Relaxed structures from a DFT study of Ta on Si's site at the C core of the Lomer edge dislocation in SiC (F-43m)

They can include metastable forms and reference structures, such as a clean host or a free molecule. Learned potentials proposed many of the starting structures, and made any amorphous part.

The defect in the dipole's cell (C280Si279Ta, net moment 1 μB), relaxed in r2SCAN:
560
Lattice="15.3561 -15.482 -1.5404 15.3562 15.482 1.5401 0 0 12.3218" pbc="T T T"
Si 15.321 -13.808 0.005
C 16.974 -12.717 0.003
C 13.92 -12.645 0.003
Si 15.752 -9.387 0.003
Si 18.834 -9.434 0.004
Si 12.738 -9.313 0.002
Si 9.729 -9.206 0
C 20.434 -8.35 0.002
C 14.277 -8.261 0.001
C 17.316 -8.3 0.002
C 8.186 -8.196 -0.001
C 11.269 -8.206 0
Si 6.647 -5.161 0.001
Si 9.725 -5.16 0
Si 12.735 -5.069 0
Si 15.732 -4.986 0.001
Si 18.819 -4.948 0.001
Si 21.959 -4.888 0.001
Si 25.102 -4.902 0.007
C 8.185 -4.176 0.001
C 5.175 -4.057 0.001
C 11.196 -4.058 0.001
C 14.164 -3.905 0
C 17.215 -3.859 0
C 20.337 -3.792 0
C 26.724 -3.817 0.012
C 23.534 -3.702 0.002
Si 7.038 -1.038 0.001
Si 9.338 -1.039 0
Si 4.18 -0.673 0.002
Si 12.2 -0.677 0
Si 1.13 -0.573 0.004
Si 15.252 -0.584 0
Si 18.355 -0.518 0
Si 28.73 -0.51 0.043
Si 21.548 -0.37 0
Si 25.524 -0.375 0.004
C 15.07 -14.9 1.541
Si 14.079 -11.554 1.541
Si 17.129 -11.622 1.542
C 18.763 -10.556 1.542
C 15.667 -10.483 1.542
C 12.678 -10.37 1.541
Si 8.186 -7.183 1.541
Si 11.271 -7.184 1.541
Si 14.287 -7.19 1.541
Si 17.327 -7.186 1.541
Si 20.435 -7.2 1.541
Si 23.538 -7.214 1.542
C 6.639 -6.176 1.541
C 9.732 -6.175 1.541
C 12.776 -6.116 1.541
C 15.788 -6.08 1.541
C 18.867 -6.073 1.541
C 21.986 -6.039 1.541
Si 8.187 -3.173 1.541
Si 5.25 -3.015 1.541
Si 11.125 -3.015 1.541
Si 14.042 -2.82 1.541
Si 17.096 -2.757 1.541
Si 20.253 -2.667 1.541
Si 26.821 -2.677 1.543
Si 23.532 -2.542 1.54
C 6.77 -2.047 1.541
C 9.603 -2.048 1.541
C 3.928 -1.756 1.541
C 12.446 -1.758 1.54
C 15.466 -1.671 1.54
C 18.561 -1.613 1.54
C 21.773 -1.483 1.54
C 25.314 -1.485 1.541
Si 6.238 1.438 1.542
Si 10.143 1.433 1.54
Si 3.053 1.605 1.544
Si 13.329 1.596 1.54
Si 16.417 1.66 1.54
Si 19.437 1.756 1.54
Si 22.254 2.083 1.54
Si 24.833 2.084 1.541
C 8.184 2.408 1.541
C 4.781 2.657 1.542
C 11.596 2.654 1.54
C 14.763 2.756 1.54
C 17.816 2.828 1.54
C 20.702 3.046 1.54
C 26.387 3.05 1.541
C 23.545 3.32 1.54
Si 6.622 5.945 1.542
Si 9.75 5.939 1.54
Si 12.9 6.034 1.54
Si 15.982 6.081 1.54
Si 18.992 6.16 1.54
Si 22.001 6.273 1.54
C 8.185 7.106 1.541
C 11.296 7.124 1.54
C 14.415 7.175 1.54
C 17.453 7.216 1.54
C 20.459 7.274 1.54
Si 18.994 10.412 1.54
Si 12.897 10.518 1.543
Si 16.001 10.485 1.543
C 17.561 11.58 1.538
C 28.529 -1.616 1.556
Si 27.654 1.768 1.55
C 14.512 11.612 1.55
Si 15.322 -13.808 3.077
C 16.975 -12.716 3.081
C 13.921 -12.645 3.08
Si 15.752 -9.388 3.08
Si 18.834 -9.434 3.079
Si 12.738 -9.313 3.08
Si 9.729 -9.207 3.081
C 20.434 -8.35 3.08
C 14.277 -8.261 3.081
C 17.316 -8.3 3.081
C 8.187 -8.196 3.082
C 11.269 -8.206 3.081
Si 6.648 -5.161 3.081
Si 9.725 -5.16 3.081
Si 12.735 -5.069 3.081
Si 15.733 -4.986 3.081
Si 18.821 -4.948 3.081
Si 21.962 -4.886 3.08
Si 25.112 -4.892 3.08
C 8.186 -4.176 3.081
C 5.176 -4.058 3.081
C 11.196 -4.058 3.081
C 14.164 -3.905 3.081
C 17.216 -3.859 3.081
C 20.339 -3.792 3.081
C 26.744 -3.799 3.079
C 23.541 -3.698 3.08
Si 7.038 -1.038 3.081
Si 9.338 -1.038 3.081
Si 4.179 -0.674 3.082
Si 12.2 -0.677 3.081
Si 1.129 -0.578 3.081
Si 15.252 -0.584 3.081
Si 18.355 -0.518 3.081
Si 28.736 -0.511 3.08
Si 21.549 -0.369 3.08
Si 25.535 -0.369 3.08
C 5.896 0.378 3.082
C 10.479 0.376 3.08
C 2.8 0.519 3.083
C 13.578 0.514 3.08
C 16.666 0.575 3.08
C 19.762 0.672 3.08
C 27.331 0.676 3.081
C 22.726 1.066 3.08
C 24.364 1.066 3.08
Si 8.186 3.577 3.081
Si 4.91 3.765 3.082
Si 11.467 3.759 3.08
Si 14.607 3.848 3.08
Si 17.656 3.915 3.08
Si 20.608 4.097 3.08
Si 26.479 4.105 3.081
Si 23.543 4.286 3.08
C 6.595 4.782 3.081
C 9.777 4.778 3.08
C 12.97 4.919 3.08
C 16.066 4.991 3.08
C 19.053 5.106 3.08
C 22.013 5.268 3.08
C 25.073 5.27 3.08
Si 11.29 8.271 3.081
Si 14.404 8.284 3.08
Si 17.444 8.282 3.081
Si 20.457 8.295 3.08
C 9.735 9.434 3.084
C 12.86 9.4 3.082
C 15.942 9.396 3.081
C 18.951 9.365 3.08
Si 14.638 12.722 3.087
Si 17.691 12.663 3.081
C 16.266 13.815 3.08
C 15.074 -14.894 4.624
Si 17.143 -11.609 4.612
Si 14.083 -11.548 4.614
C 15.672 -10.48 4.619
C 18.771 -10.55 4.617
C 12.679 -10.371 4.62
Si 8.187 -7.183 4.622
Si 11.272 -7.184 4.621
Si 14.288 -7.191 4.621
Si 17.327 -7.188 4.621
Si 20.434 -7.201 4.62
Si 23.538 -7.214 4.618
C 6.639 -6.176 4.622
C 9.733 -6.175 4.621
C 12.777 -6.117 4.621
C 15.788 -6.08 4.621
C 18.867 -6.074 4.621
C 21.986 -6.04 4.62
Si 8.187 -3.173 4.621
Si 5.25 -3.015 4.621
Si 11.125 -3.015 4.621
Si 14.042 -2.82 4.621
Si 17.096 -2.757 4.621
Si 20.253 -2.667 4.621
Si 26.821 -2.676 4.615
Si 23.532 -2.542 4.619
C 6.77 -2.047 4.621
C 9.603 -2.048 4.621
C 3.928 -1.756 4.622
C 12.446 -1.758 4.621
C 15.466 -1.671 4.621
C 18.561 -1.613 4.621
C 28.527 -1.617 4.604
C 21.773 -1.483 4.62
C 25.314 -1.485 4.619
Si 6.238 1.438 4.621
Si 10.144 1.434 4.621
Si 3.054 1.605 4.621
Si 13.329 1.596 4.62
Si 16.417 1.66 4.621
Si 19.437 1.756 4.62
Si 27.654 1.768 4.612
Si 22.254 2.083 4.62
Si 24.833 2.084 4.619
C 8.184 2.408 4.621
C 4.781 2.657 4.622
C 11.596 2.654 4.62
C 14.763 2.756 4.62
C 17.816 2.828 4.621
C 20.702 3.046 4.621
C 26.387 3.049 4.62
C 23.545 3.32 4.621
Si 6.622 5.944 4.62
Si 9.75 5.938 4.62
Si 12.901 6.033 4.62
Si 15.982 6.081 4.62
Si 18.993 6.16 4.621
Si 22.001 6.273 4.621
C 8.184 7.104 4.62
C 11.297 7.122 4.62
C 14.416 7.174 4.62
C 17.454 7.215 4.621
C 20.459 7.274 4.621
Si 18.995 10.411 4.621
Si 12.906 10.525 4.62
Si 15.999 10.489 4.62
C 14.515 11.617 4.62
C 17.564 11.577 4.621
Si 15.375 -13.76 6.137
C 17.005 -12.692 6.149
C 26.726 -3.815 6.147
Si 28.733 -0.51 6.118
C 13.936 -12.639 6.156
Si 15.753 -9.389 6.161
Si 18.835 -9.435 6.16
Si 12.74 -9.314 6.161
Si 9.73 -9.207 6.162
C 20.435 -8.351 6.161
C 14.278 -8.262 6.162
C 17.317 -8.301 6.162
C 8.188 -8.196 6.162
C 11.27 -8.206 6.162
Si 6.647 -5.161 6.162
Si 9.725 -5.16 6.161
Si 12.735 -5.069 6.161
Si 15.732 -4.987 6.162
Si 18.82 -4.949 6.161
Si 21.959 -4.888 6.159
Si 25.103 -4.901 6.153
C 8.185 -4.176 6.161
C 5.175 -4.057 6.162
C 11.196 -4.058 6.161
C 14.164 -3.906 6.161
C 17.215 -3.86 6.161
C 20.337 -3.793 6.161
C 23.535 -3.702 6.158
Si 7.039 -1.038 6.161
Si 9.338 -1.038 6.161
Si 4.181 -0.673 6.162
Si 12.2 -0.677 6.161
Si 1.131 -0.574 6.157
Si 15.252 -0.584 6.161
Si 18.355 -0.518 6.161
Si 21.548 -0.37 6.16
Si 25.525 -0.375 6.156
C 5.898 0.379 6.163
C 10.479 0.376 6.161
C 2.802 0.522 6.165
C 13.578 0.514 6.161
C 16.666 0.575 6.161
C 19.762 0.671 6.161
C 27.332 0.675 6.154
C 22.725 1.065 6.161
C 24.363 1.064 6.159
Si 8.188 3.577 6.161
Si 4.915 3.768 6.16
Si 11.468 3.759 6.16
Si 14.608 3.848 6.161
Si 17.657 3.915 6.161
Si 20.608 4.097 6.161
Si 26.482 4.102 6.159
Si 23.544 4.284 6.161
C 6.598 4.784 6.161
C 9.777 4.779 6.161
C 12.971 4.919 6.16
C 16.067 4.991 6.161
C 19.054 5.106 6.161
C 22.014 5.267 6.162
C 25.076 5.267 6.163
Si 11.29 8.271 6.159
Si 14.404 8.284 6.16
Si 17.444 8.282 6.16
Si 20.457 8.295 6.162
C 9.735 9.435 6.156
C 12.86 9.4 6.158
C 15.942 9.396 6.159
C 18.951 9.365 6.162
Si 14.637 12.722 6.154
Si 17.69 12.663 6.161
C 16.265 13.815 6.162
C 28.465 -1.682 7.606
C 15.223 -14.768 7.7
Si 14.085 -11.551 7.702
Si 17.144 -11.61 7.702
C 18.772 -10.551 7.703
C 15.673 -10.483 7.703
C 12.681 -10.372 7.702
Si 8.187 -7.182 7.701
Si 11.272 -7.184 7.701
Si 14.288 -7.192 7.702
Si 17.327 -7.188 7.702
Si 20.434 -7.202 7.701
Si 23.537 -7.214 7.7
C 6.638 -6.176 7.702
C 9.733 -6.175 7.702
C 12.777 -6.117 7.702
C 15.788 -6.081 7.702
C 18.867 -6.074 7.702
C 21.985 -6.04 7.701
Si 8.186 -3.173 7.701
Si 5.248 -3.015 7.702
Si 11.125 -3.015 7.701
Si 14.042 -2.82 7.702
Si 17.095 -2.757 7.701
Si 20.25 -2.668 7.701
Si 26.779 -2.709 7.681
Si 23.517 -2.55 7.697
C 6.769 -2.047 7.702
C 9.603 -2.049 7.701
C 3.926 -1.754 7.704
C 12.446 -1.759 7.701
C 15.466 -1.671 7.701
C 18.56 -1.613 7.701
C 21.769 -1.485 7.7
C 25.295 -1.496 7.694
Si 6.248 1.44 7.701
Si 10.144 1.433 7.701
Si 3.074 1.615 7.697
Si 13.329 1.596 7.701
Si 16.417 1.66 7.701
Si 19.437 1.756 7.701
Si 27.679 1.774 7.667
Si 22.255 2.083 7.7
Si 24.836 2.076 7.701
C 8.186 2.408 7.701
C 4.792 2.661 7.702
C 11.596 2.654 7.701
C 14.764 2.756 7.701
C 17.816 2.828 7.701
C 20.703 3.046 7.701
C 26.395 3.039 7.704
C 23.55 3.316 7.702
Si 6.623 5.945 7.701
Si 9.75 5.939 7.7
Si 12.901 6.034 7.7
Si 15.982 6.081 7.701
Si 18.993 6.16 7.702
Si 22.002 6.273 7.702
C 8.186 7.106 7.7
C 11.297 7.124 7.7
C 14.416 7.175 7.701
C 17.453 7.216 7.701
C 20.46 7.274 7.702
Si 18.994 10.412 7.702
Si 12.898 10.518 7.696
Si 16.001 10.484 7.698
C 14.512 11.611 7.69
C 17.561 11.58 7.704
C 13.935 -12.639 9.249
Si 15.753 -9.389 9.244
Si 18.835 -9.434 9.245
Si 12.74 -9.314 9.242
Si 9.73 -9.207 9.241
C 20.434 -8.351 9.243
C 14.278 -8.262 9.242
C 17.317 -8.301 9.243
C 8.187 -8.196 9.241
C 11.27 -8.206 9.241
Si 6.647 -5.16 9.242
Si 9.725 -5.159 9.242
Si 12.735 -5.069 9.242
Si 15.732 -4.987 9.242
Si 18.819 -4.949 9.242
Si 21.957 -4.889 9.241
Si 25.101 -4.9 9.24
C 8.185 -4.176 9.242
C 5.174 -4.057 9.242
C 11.196 -4.058 9.242
C 14.164 -3.906 9.242
C 17.215 -3.86 9.242
C 20.336 -3.793 9.241
C 26.728 -3.805 9.24
C 23.532 -3.701 9.241
Si 7.045 -1.039 9.242
Si 9.341 -1.04 9.242
Si 4.203 -0.671 9.243
Si 12.201 -0.677 9.242
Si 15.251 -0.584 9.242
Si 1.189 -0.547 9.24
Si 18.354 -0.518 9.241
Ta 28.863 -0.54 9.245
Si 21.543 -0.37 9.241
Si 25.48 -0.41 9.242
C 5.911 0.381 9.243
C 10.48 0.376 9.241
C 2.84 0.533 9.244
C 13.578 0.514 9.241
C 16.665 0.575 9.241
C 19.761 0.671 9.241
C 27.292 0.672 9.245
C 22.719 1.065 9.241
C 24.356 1.057 9.241
Si 8.189 3.578 9.242
Si 4.918 3.768 9.243
Si 11.468 3.759 9.241
Si 14.608 3.848 9.241
Si 17.657 3.915 9.241
Si 20.609 4.097 9.242
Si 26.485 4.101 9.241
Si 23.546 4.284 9.241
C 6.599 4.784 9.242
C 9.778 4.779 9.241
C 12.971 4.919 9.241
C 16.067 4.991 9.241
C 19.054 5.106 9.242
C 22.015 5.266 9.241
C 25.078 5.265 9.241
Si 11.288 8.271 9.24
Si 14.402 8.284 9.241
Si 17.443 8.283 9.242
Si 20.457 8.295 9.242
C 9.734 9.437 9.239
C 12.858 9.402 9.24
C 15.94 9.398 9.241
C 18.95 9.365 9.242
Si 14.639 12.697 9.224
Si 17.687 12.665 9.244
C 16.255 13.829 9.248
Si 15.375 -13.759 9.266
C 17.005 -12.693 9.256
C 15.073 -14.894 10.779
Si 17.143 -11.609 10.794
Si 14.083 -11.548 10.791
C 15.672 -10.48 10.786
C 18.77 -10.549 10.788
C 12.679 -10.37 10.783
Si 8.186 -7.182 10.781
Si 11.272 -7.184 10.782
Si 14.288 -7.191 10.782
Si 17.326 -7.188 10.783
Si 20.434 -7.202 10.783
Si 23.537 -7.213 10.782
C 6.638 -6.176 10.782
C 9.732 -6.175 10.782
C 12.777 -6.117 10.782
C 15.788 -6.08 10.782
C 18.867 -6.074 10.782
C 21.985 -6.04 10.782
Si 8.186 -3.173 10.782
Si 5.248 -3.015 10.783
Si 11.125 -3.016 10.782
Si 14.041 -2.82 10.782
Si 17.095 -2.757 10.782
Si 20.25 -2.668 10.782
Si 26.777 -2.71 10.8
Si 23.517 -2.55 10.784
C 6.768 -2.047 10.782
C 9.603 -2.049 10.783
C 3.926 -1.754 10.781
C 12.446 -1.759 10.782
C 15.466 -1.671 10.782
C 18.56 -1.613 10.782
C 21.769 -1.485 10.781
C 25.292 -1.497 10.788
Si 6.248 1.44 10.784
Si 10.144 1.433 10.782
Si 3.074 1.615 10.79
Si 13.329 1.596 10.781
Si 16.417 1.66 10.782
Si 19.437 1.756 10.782
Si 27.677 1.774 10.817
Si 22.255 2.083 10.782
Si 24.836 2.076 10.781
C 8.186 2.408 10.783
C 4.792 2.661 10.785
C 11.596 2.654 10.781
C 14.764 2.756 10.781
C 17.816 2.828 10.781
C 20.703 3.046 10.782
C 26.395 3.041 10.779
C 23.55 3.316 10.78
Si 6.623 5.945 10.783
Si 9.75 5.939 10.782
Si 12.9 6.034 10.781
Si 15.982 6.081 10.781
Si 18.992 6.16 10.782
Si 22.002 6.273 10.781
C 8.185 7.106 10.782
C 11.296 7.124 10.781
C 14.415 7.175 10.781
C 17.453 7.216 10.782
C 20.46 7.274 10.782
Si 18.993 10.411 10.782
Si 12.894 10.519 10.781
Si 15.998 10.486 10.781
C 14.505 11.62 10.781
C 17.559 11.579 10.782
C 28.456 -1.687 10.877
C 5.898 0.379 12.323
C 10.479 0.376 12.322
C 2.802 0.522 12.323
C 13.578 0.514 12.322
C 16.666 0.575 12.322
C 19.762 0.671 12.322
C 27.33 0.676 12.331
C 22.725 1.065 12.321
C 24.363 1.065 12.322
Si 8.188 3.578 12.323
Si 4.915 3.768 12.326
Si 11.468 3.759 12.322
Si 14.607 3.848 12.322
Si 17.656 3.915 12.322
Si 20.608 4.097 12.322
Si 26.482 4.103 12.324
Si 23.544 4.284 12.321
C 6.598 4.784 12.324
C 9.777 4.779 12.322
C 12.97 4.919 12.321
C 16.066 4.991 12.321
C 19.054 5.106 12.322
C 22.014 5.267 12.321
C 25.075 5.267 12.32
Si 11.288 8.271 12.322
Si 14.402 8.284 12.321
Si 17.442 8.283 12.322
Si 20.457 8.295 12.322
C 9.734 9.436 12.323
C 12.858 9.402 12.322
C 15.939 9.399 12.322
C 18.95 9.365 12.322
Si 14.636 12.695 12.336
Si 17.686 12.665 12.319
C 16.253 13.83 12.313
